First-principles data

Compound & Case & Functional & Remark & Result \\
\hline
clean iridium (111) surface & ordered monolayer of the phosphonic acid C18H39O3P (R-PO(OH)2 → RPO3* + H2, R = octadecyl), coverage 3.93 molecules nm⁻², 1 per surface cell & optB88-vdW on rev-vdW-DF2 geometries & not checked against measurements; a thicker slab probably binds a little more strongly & monolayer formation energy per molecule from the uncoated substrate and the vapor (negative values favorable) -3.00 eV \\
amorphous Ga-Zn oxide (Ga:Zn = 5:1) & O atom (bonded to 3 Ga and 1 Zn; to 2 Ga and 2 Zn without the defect; 3.39 Å from the defect) at interstitial H (charge +1; as a hydroxyl; nearest metals Ga at 2.4 Å, Ga at 2.4 Å, Ga at 2.5 Å, Ga at 2.9 Å and Zn at 3.1 Å) & r2SCAN & not checked against measurements; a learned potential made the glass; without the cell's charged background, about 0.2 eV higher per unit of positive charge; with the core hole its sign may differ & initial-state O 1s core-level binding energy shift relative to the O average in the defect-free film 0.45 eV; initial-state oxygen 1s core-electron binding energy minus that of the same atom without the defect 0.91 eV \\